Simulation summary

BaCoTeO6 [P312] / r²SCAN / calculated E_gap 0.85 eV
Zr4AuIn3 [P4/mmm], (110) surface / r2SCAN+rVV10 / vacuum work function 3.97 eV
SrAgBi [P6₃/mmc, no. 194] / r2SCAN, with independent particles / 248 nm k value of the film 1.97 / real part of the film's complex refractive index at 248 nm 1.59
Ti5CN4 [R-3m] / r2SCAN+DMFT at 600 K with no U on the anions / DMFT optical spectral weight below 0.5 eV relative to band theory 90 % / daylight transmittance of a 10 nm film of the metal from dynamical mean-field theory 65 % / solar-weighted absorptance of a smooth, flat surface from dynamical mean-field theory 36.2 % / α(5000 nm) from DMFT 62.2 per μm / reflectivity at 5000 nm (DMFT) 96 % / energy gap of the paramagnetic phase in the DMFT optical-response calculation 0.0 eV
Mn2ZnN [Cmcm] / r²SCAN / calculated E_gap 0.00 eV
(01-18)-oriented Pr₄N₃ surface [R-3m, no. 166] / GGA-PBEsol / vacuum work function 2.35 eV
CdBe₄Te₅ [I-4, no. 82] / HSEsol / calculated E_gap 2.72 eV
CaZnTeSe [R3m] / r2SCAN+rVV10 / volume per atom 31.7 Å³ per atom
wurtzite BeTe / HSE06+D3 / calculated E_gap 2.75 eV; vs expt.: BeTe (zinc blende, F-43m): band gap = 2.8 eV (300 K, indirect, optical reflection)
Ni₂Mn₃O₈ [R-3m, no. 166], temperature: 300 / Boltzmann equation in r2SCAN+U (remark: without scattering by spins) / average lattice thermal conductivity at 300 K (r2SCAN+U) 18.73 W/m-K / lowest directional κL at 300 K (r2SCAN+U, phonon BTE) 9.06 W/m-K / κ_lat anisotropy ratio (max/min) at 300 K from BTE calculations using r2SCAN with a Hubbard U correction 2.60
Ca₅CdO₆ [C2/m, no. 12] / r²SCAN / K0 121 GPa
CaHBr [P4/nmm] / optB86b-vdW / enthalpy of formation -1.44 eV per atom
Zn₂PBr [I-42d, no. 122] / AMSET without the carriers' screening of phonons (r2SCAN's bands fitted to HSE06's, with spin-orbit coupling) / hole mobility at 900 K (AMSET) 2 cm2/V·s / maximum p-type power factor at 900 K from AMSET 5.5 μW/(cm K²) / AMSET thermopower at 900 K for 10¹⁹ cm⁻³ hole doping 559 uV/K / maximum p-type thermoelectric figure of merit at 900 K (assumed κL) 0.43 / μh (AMSET, 900 K, second-best axis) 2 cm2/V·s / inverse hole lifetime due to polar phonons in the impurity-free crystal at 900 K 768.2 per ps
CaSiO₃ [C2/c, no. 15], ion: Bi3+ / r2SCAN with spin-orbit coupling, ΔSCF scaled to measurement / A-band excitation energy of Bi(III) 4.30 eV
Mg₂Te₃O₈ [C2/c, no. 15] / r²SCAN / K0 50 GPa
InZr₄S₈ [R-3m, no. 166] / r²SCAN / net magnetization 0.00 μ_B/atom
full-Heusler Ni₂HfSn, wavelength: 555, thickness: 200 / PBEsol, from the optical spectrum / intraband plasma energy ħω_p 4.11 eV
Nb5Ge3 [P63/mcm] / r2SCAN+rVV10 / net magnetization 0.00 μ_B/atom
Ag₃GeO₄ [P-43n, no. 218] / r2SCAN, harmonic / ω_max(Γ) (r2SCAN, no LO-TO splitting) 691 cm-1 / largest imaginary phonon frequency (r2SCAN, given as negative, 0 if none) -18 cm-1 / lowest Γ-point optical phonon frequency (r2SCAN, negative if imaginary) -18 cm-1 / maximum phonon wavenumber at the r2SCAN level 697 cm-1 / lowest wavenumber of the cell-doubling phonons calculated with r2SCAN (negative if imaginary) -14 cm-1
IrIn [Pm-3m, no. 221] / r²SCAN (remark: the magnetic order is undecided) / maximum local magnetic moment 0.11 Bohr magnetons / net magnetization 0.04 T / magnitude of the spin polarization at the Fermi level 57 %
Ti₃Mn [Fm-3m, no. 225] / r²SCAN / net magnetization 0.32 μ_B/atom
BZT (Ba₃ZnTa₂O₉), temperature: 300 / HSE / lattice part of the thermal conductivity parallel to c at 300 K (Boltzmann transport theory, HSE06 hybrid DFT) 3.71 W/m-K; vs expt.: thermal conductivity = 3.9 W/(m K) (complex perovskite, ceramic)
NaGaTe₂ [I4/mcm, no. 140] / r2SCAN's bands fitted to HSE06's (with spin-orbit coupling) / Eg of the adopted band structure in HSE06 with spin-orbit interaction 0.83 eV
Bi₂Sb₂Te₃Se₃ [R3m, no. 160] / r2SCAN+rVV10 (remark: without LO-TO splitting) / highest-frequency Γ mode without LO–TO splitting 184 cm-1